Computed values

bridgmanite (magnesium metasilicate) in #62, H incorporated on the O sublattice (H_O) (4-fold site), 1 of 24 replaced by DD-r2SCANH → calculated widest band gap in the vicinity of the Fermi level 5.232 eV, calculated occupied-unoccupied gap 3.506 eV, cell spin magnetic moment 1 Bohr magnetons, largest atomic spin magnetic moment 0.122 Bohr magnetons [experiment: undoped MgSiO3 (enstatite, Pbca): band gap = 8.8 eV (300 K, normal-incidence specular reflectance)]
TiNiSi-type LaPdSn, Zr incorporated on the La sublattice (Zr_La), 1 of 8 replaced by PBEsol → energy of substitution 1.02 eV
Ag2 Al4 Cu1 Ir1 in #156, Ni incorporated on the Ir sublattice (Ni_Ir), 1 of 4 replaced by r²SCAN → cell parameter a 4.223 Å, length of lattice vector c 8.047 Å, average distance from the dopant site to its 11 nearest neighbors 2.656 Å, ΔV/V (per-atom volumes) -1.116 %
Ca6 Se8 Zr1 in #225 by PBEsol → calculated widest band gap in the vicinity of the Fermi level 1.535 eV, calculated occupied-unoccupied gap 1.535 eV
CsNaPH in P3m1 by PBEsol+D3 (remark: doubtful: it includes the strain energy of another functional's geometry) → formation enthalpy -0.36 eV atom⁻¹
Au2 Pd5 Te1 in #12, Ag incorporated on the Pd sublattice (Ag_Pd) (next to 8 Pd and 4 Te), 1 of 20 replaced by r²SCAN → cell parameter a 5.934 Å, b lattice parameter 5.935 Å, length of lattice vector c 8.052 Å, average distance from the dopant site to its 12 nearest neighbors 2.877 Å, ΔV/V (per-atom volumes) 0.697 %
SrAu2ZnSn in I-4m2, Cu substituting for Zn, 1 in 5 by PBEsol → energy of substitution 0.46 eV
Mg4Ag3Sn in R-3m by HSE06 → mean density of states in a window of roughly ±0.2 eV centred on EF 0.251 states/eV per atom
platinum digermanide in #58, (110) slab, 8.5 Å thick by WC → mean density of states in a window of roughly ±0.4 eV centred on EF 0.362 states/eV per atom
In3 Sb2 in #164, (10-10) slab, 17.0 Å thick by r2SCAN+SOC → mean density of states in a window of roughly ±0.2 eV centred on EF 0.211 states/eV per atom
zinc-blende ZnTe, Pd incorporated on the Zn sublattice (Pd_Zn), 1 of 16 replaced by PBEsol+DMFT → max. long-lived d moment (PM state) 0.108 Bohr magnetons, largest unscreened (instantaneous) d-shell local moment 0.614 Bohr magnetons
C2 Hf1 Nb2 in #12 by HSE06 → mean density of states in a window of roughly ±0.4 eV centred on EF 0.246 states/eV per atom
Cd1 Cl6 Sn1 in #148, neutral native Cd interstitial (Cd_i), 32-atom host supercell by HSE06 → calculated occupied-unoccupied gap 1.708 eV
Rh6NiAl5 in Cmmm, (010) surface, 6.3 Å film by PBEsol+SOC → magnetic moment 0.10 μB/atom
Ga40 Ge1 Mo8 in #148, neutral interstitial B (B_i), 49 atoms per supercell, pure elements as reference by MS2 (remark: doubtful: it includes the strain energy of another functional's geometry) → E_form 0.99 eV
SrCu3O4 in Cmmm, neutral Sr-on-Cu antisite (site 2 of 2), 32-atom cell, from the pure elements by r2SCAN+D3(BJ) (remark: doubtful: it includes the strain energy of another functional's geometry) → E_form -3.76 eV
BeZnSiGeAs4 in I-4 by PBEsol → me* 0.30 m_0
Cu1 Ni3 Pd1 in #63 by PBEsol → mixing enthalpy with respect to I4/mmm Pd4Cu and I4/mmm Ni4Cu 42.77 meV atom⁻¹, Poisson's ratio νH in the Hill approximation 0.325, longitudinal sound velocity vl (polycrystalline) 5.621 km/s, speed of sound (shear waves, polycrystal) 2.864 km/s, elastic-constant Debye temperature TD 423.7 K
As1 S2 Sc3 in #71, neutral native As interstitial (As_i), 30-atom host supercell by r2SCAN+rVV10 → mean density of states in a window of roughly ±0.4 eV centred on EF 0.401 states/eV per atom
Mg1 Ni4 P2 in #166, (11-20) slab, 3.8 Å thick by r²SCAN → surface energy 1.47 J/m^2
YSc2Ga3N6 in C2/m, neutral N vacancy (site 1 of 2), 36-atom cell, from the pure elements by HSE06 (remark: doubtful: it includes the strain energy of another functional's geometry) → E_form 3.73 eV
Al1 Ga1 In1 P3 in #9 by r²SCAN → formation enthalpy -0.54 eV atom⁻¹
La3 Sn3 Y2 in #193, neutral Sn vacancy (V_Sn), 32 atoms per supercell, pure elements as reference by PET-OMAD-S (machine-learned potential) → E_form 2.80 eV
Se1 Te1 U1 in #62 by HSE06 → calculated band-gap energy 0.00 eV